Simulation summary

DFT-HSE06 run on tetragonal Ga₁₀NiCoSc₂ (P4/mmm, no. 123) finished: N(E) within ~0.4 eV of E_F = 0.261 states/eV per atom
DFT-HSE06 run on tetragonal Ag₂Pd₉Mo (P4/mmm, no. 123), Oᵢ⁰ defect, supercell size: 24 atoms finished: N(E) within ~0.4 eV of E_F = 0.472 states/eV per atom
SG4 run on tetragonal AlPd₅Nb (P4/mmm, no. 123) finished: N(E) within ~0.4 eV of E_F = 0.503 states/eV per atom
DFT-HSE06 run on rhombohedral Zr₂Hf₃CN₄ (R3m, no. 160), V(Zr)⁰ defect (site 1 of 2), supercell size: 30 atoms finished: N(E) within ~0.4 eV of E_F = 0.201 states/eV per atom
WC run on trigonal Fe₂Si (P3̄m1, no. 164), Sb(Si) defect, 25% Sb doping finished: N(E) within ~0.4 eV of E_F = 0.766 states/eV per atom, spin polarization near the Fermi level = 18.18 %, total magnetization of the cell = 9.14 μB, maximum spin magnetic moment on a single atom = 2.503 μB
DFT-HSE06 run on orthorhombic AlAgMg₆ (Fmmm, no. 69) finished: N(E) within ~0.4 eV of E_F = 0.329 states/eV per atom
DFT-PBEsol run on Sc4IrCu2Zn (R-3m), neutral Zn vacancy, 32-atom cell finished: N(E) within ~0.4 eV of E_F = 0.738 states/eV per atom
DFT-r2SCAN run on tetragonal In₃AuPd₄ (P4/mmm, no. 123), Au(In)⁰ defect (site 2 of 3), supercell size: 32 atoms finished: N(E) within ~0.4 eV of E_F = 0.345 states/eV per atom